DFT results

[LAK on r²SCAN geometries] amorphous In-Ga oxide (In:Ga = 1:5), Ga atom (bonded to 5 O; 3.29 Å from the defect) at an O vacancy holding two H (charge 0; as two H on metals; the missing O was bonded to 3 Ga; nearest metals Ga at 1.9 Å, Ga at 1.9 Å, Ga at 2.1 Å, Ga at 3.1 Å and Ga at 3.6 Å) (remark: such values missed their lab check; a learned potential made the glass): ⁷¹Ga quadrupole coupling C_Q (eQV_zz/h) = 12.0 MHz
[r²SCAN] Ga₂O₃ (amorphous), Ga atom (bonded to 4 O; 3.86 Å from the defect) at an O vacancy with one H 3.0 Å away (charge -1; as H on metal; the missing O was bonded to 3 Ga; the metals nearest to the vacant site are Ga at 1.5 Å, Ga at 1.8 Å, Ga at 2.3 Å, Ga at 3.2 Å and Ga at 3.5 Å) (remark: such values missed their lab check; a learned potential made the glass; metals trap two of the electrons): ⁷¹Ga quadrupole coupling C_Q (eQV_zz/h) = 26.3 MHz, asymmetry ηQ of the quadrupole coupling tensor = 0.02